With r²SCAN+U, we obtain for monoclinic CoGeO3 a calculated E_gap of 2.15 eV.
Calculations on Fe2SiN3 [No. 36] with r2SCAN yield a calculated E_gap of 0.00 eV.
Calculations on ordered AlSb0.5As0.5 [No. 31] with HSE06 yield a calculated E_gap of 1.35 eV.
Calculations on Ga7As5Se3 [No. 198] with HSE06 yield a calculated E_gap of 1.56 eV.